crystal; space group; functional; remark; energy of mixing from WMoSn and WReSn in the I4/mmm structure [meV/atom]
Sn2MoReW2; Cmcm; hybrid DFT (HSE06); doubtful: it includes the strain energy of another functional's geometry; -12.05